Simulation summary

B2 C1 W2 (Imm2); DFT-PBEsol (remark: doubtful: the cell and its end members may not have kept one structure); energy relative to the composition-weighted average of W2B3 and W2C3 in their Imm2 forms 208.8 meV per atom